Computed values

a free-standing (011) film of 8 cation layers cut from non-polar orthorhombic (Pbcn) ZrO2, indexed on a 5.0 × 5.6 × 5.2 Å cell, with 3 H2O taken up on each face per 38 Å² cell by PBEsol on r2SCAN+rVV10 geometries (remark: the same calculation in r2SCAN+rVV10 missed its lab check; the Pbcn crystal isn't quite a minimum; rough, as the bare film leaves this phase) → adsorption energy per H₂O relative to the bare film (negative if favorable) -1.288 eV
a free-standing (001) film of 4 cation layers cut from polar orthorhombic (Pca21) HfO2, polar axis c, with 1 × (OH⁻ added on the positive face and H⁺ added on the negative face) per 26 Å² cell by HSE06 on r2SCAN+rVV10 geometries (remark: not checked against measurements; rough, as the bare film leaves this phase) → adsorption energy ΔE_ads of H₂O on the bare slab, normalized per pair of surface charges added (negative if stabilizing) -0.570 eV